Crystal & Space group & Case & Functional & Result & observed \\
\hline
magnesium indium aluminum oxide MgInAlO₄ & #160 & -1.2% [0001] uniaxial strain & SevenNet-l3i5 (machine-learned potential) & cell volume per atom 11.5 Å3/atom & - \\
La₂NP & #166 & -4.5% (0001) biaxial strain & PET-MAD-S 1.6 (machine-learned potential) & E_strained − E_unstrained 46.98 meV atom⁻¹; mean biaxial stress (tension positive) -8.305 GPa & - \\
2H-WSe₂ & - & - & B3LYP & computed Eg^dir 2.535 eV & smallest direct gap 1.78 eV (2H, single crystal, 117 K, A exciton series limit, n = 2 to 5, thickness above 200 nm, exciton absorption series) \\
scandium yttrium nitride Sc₄YN₅ & #139 & +1% [001] uniaxial strain & PBEsol & mean lateral strain ε_lat -0.195 % & - \\